With HSE06, we obtain for Tl2Ga2AlN5 (R3m) an electron effective mass of 0.07 m_e.
Calculations on Li2CaTiO4 (I-42m) with sX-LDA yield an electron effective mass of 1.88 m_e.